Computed values

Within r2SCAN, F on C's site in 4H-SiC [P63mc] (on the hexagonal site of C, net spin 1 μB at charge 0 and 0 μB at charge -1, in a metastable form at charge 0) (remark: such barriers missed their lab check, and real ones can be far lower) is found to have a classical electron capture barrier at charge 0 from the configuration coordinate diagram of 0.06 eV and a Marcus barrier height for electron trapping at the defect with charge 0 of 0.07 eV. Within HISS, a vacancy of Zr in HfZrO4 [Pc] (net spin 0 μB at charge -2 and 1 μB at charge -3, in a metastable form at charge -3) (remark: a lower electronic state was found; one charge is never the lowest (negative U); one vibration describes it poorly; from an extrapolated curve; such barriers missed their lab check, and real ones can be far lower) is found to have a classical electron capture barrier at charge -2 from the configuration coordinate diagram of 0.14 eV and a Marcus barrier height for electron trapping at the defect with charge -2 of 0.01 eV. Cr on Hf's site in monoclinic HfO2 [P21/c] (net spin 3 μB at charge -1 and 4 μB at charge -2) was studied in HISS (remark: one vibration describes it poorly; such barriers missed their lab check, and real ones can be far lower), where its classical electron capture barrier at charge -1 from the configuration coordinate diagram equals 0.00 eV and its Marcus barrier height for electron trapping at the defect with charge -1 equals 0.01 eV. The vacancy-silicon pair (Va_N–Si_Ga) in wurtzite gallium(III) nitride (total spin moment of 1 μB in the +1 charge state and 0 μB in the 0 charge state) was studied in DD-r²SCAN (remark: the pair isn't bound at some charges; such barriers missed their lab check, and real ones can be far lower), where its classical electron capture barrier at charge +1 from the configuration coordinate diagram equals 0.05 eV, its Marcus barrier height for electron trapping at the defect with charge +1 equals 0.04 eV, its height of the crossing point above the initial-state minimum in the configuration coordinate diagram, hole capture at q = 0 equals 1.92 eV and its E_b (Marcus), hole capture, q = 0 equals 1.36 eV. Within DD-r²SCAN, a vacant nitrogen site (Va_N) in β-silicon nitride [P63/m] (3-coordinate N site, mean N–Si bond length 1.74 Å, spin-only moments 0 μB (charge -1) and 1 μB (charge -2), charge -2 in a higher-lying local minimum) (remark: from an extrapolated curve; such barriers missed their lab check, and real ones can be far lower) is found to have a classical electron capture barrier at charge -1 from the configuration coordinate diagram of 0.09 eV. Within r2SCAN, osmium substituting for silicon (Os_Si) in α-quartz silicon dioxide (total spin moment of 2 μB in the -2 charge state and 3 μB in the -3 charge state) (remark: a lower electronic state was found; an unsure charge correction; such barriers missed their lab check, and real ones can be far lower) is found to have a classical electron capture barrier at charge -2 from the configuration coordinate diagram of 0.27 eV and a Marcus barrier height for electron trapping at the defect with charge -2 of 0.25 eV. The vacancy-germanium pair (Va_Si–Ge_Si) in diamond cubic silicon [Fd-3m] (total spin moment of 0 μB in the +2 charge state and 1 μB in the +1 charge state) was studied in DD-r²SCAN (remark: such barriers missed their lab check, and real ones can be far lower), where its height of the crossing point above the initial-state minimum in the configuration coordinate diagram, hole capture at q = +1 equals 0.01 eV and its E_b (Marcus), hole capture, q = +1 equals 0.01 eV. A vacancy of Ge in zinc-blende SiGe [F-43m] (an ordered alloy, net spin 1 μB at charge -1 and 2 μB at charge -2) was studied in HSE06 (remark: the same atoms are lower as another defect; the spin is unsure; such barriers missed their lab check, and real ones can be far lower), where its classical electron capture barrier at charge -1 from the configuration coordinate diagram equals 0.01 eV, its Marcus barrier height for electron trapping at the defect with charge -1 equals 0.01 eV and its E_b (Marcus), hole capture, q = -2 equals 0.58 eV.